{"formula": "ZrTaN3", "sg": "Pnma", "case": "Hf substituting for Ta, 1 in 8", "xc": "HSE", "energy of substitution [eV]": 0.5}
{"formula": "Sc3BPb", "sg": "#166", "case": "Mg on the Pb site, 1 in 7", "xc": "PET-OMat-S (machine-learned potential)", "energy of substitution [eV]": 2.2}
{"formula": "stannite-type Cu2HgSnTe4", "case": "Au on the Sn site, 1 in 4", "xc": "GGA-PBEsol", "energy of substitution [eV]": 0.8}
{"formula": "Zr2N2Se", "sg": "#194", "case": "Ge on the N site, 1 in 16", "xc": "MS-PBEl", "remark": "doubtful: it includes the strain energy of another functional's geometry", "energy of substitution [eV]": 6.0}
{"formula": "Y2IrNi3As4", "sg": "#115", "case": "Si on the As site (site 1 of 3), 1 in 16", "xc": "DFT-LDA", "remark": "doubtful: it includes the strain energy of another functional's geometry", "energy of substitution [eV]": -0.3}
{"formula": "hexagonal zirconium monoxide", "case": "P on the O site, 1 in 18", "xc": "BEEF-vdW", "remark": "doubtful: it includes the strain energy of another functional's geometry", "energy of substitution [eV]": 4.9}
{"formula": "ScZrAl", "sg": "#107", "case": "Hf on the Zr site, 1 in 9", "xc": "SevenNet-l3i5 (machine-learned potential)", "remark": "doubtful: it relaxed to a cell whose proportions differ from the given one's by over 8%", "energy of substitution [eV]": 0.1}
{"formula": "BaIr2BP", "sg": "I4mm", "case": "Al substituting for B, 1 in 5", "xc": "r2SCAN+SOC", "energy of substitution [eV]": -0.3}
{"formula": "LaSc2O4", "sg": "#141", "case": "Mo on the Sc site, 1 in 8", "xc": "GGA-PBEsol", "energy of substitution [eV]": 4.4}
{"formula": "MgAu8Al2", "sg": "#2", "case": "Ga on the Al site, 1 in 6", "xc": "r2SCAN+SOC", "remark": "doubtful: it includes the strain energy of another functional's geometry", "energy of substitution [eV]": 0.7}
{"formula": "LaPd4P2", "sg": "#136", "case": "As on the P site, 1 in 8", "xc": "HSE", "energy of substitution [eV]": 0.2}
{"formula": "HfSe3 (hafnium triselenide)", "sg": "#11", "case": "C on the Se site (site 1 of 3), 1 in 24", "xc": "PET-MAD-S 1.6+D3(BJ) (machine-learned potential)", "energy of substitution [eV]": 3.7}